DFT results

Task: estimate the DFT-r2SCAN result for a Cl-for-O substitution (Cl_O) in monoclinic YCu2O4 (yttrium copper oxide) (space group C2/c, #15) (1 out of 16).
Answer: lattice parameter a 8.047 Å, cell length b 9.727 Å, unit-cell parameter c 5.745 Å, mean dopant-site bond length (CN = 2) 2.190 Å and relative change in volume per atom 4.797 %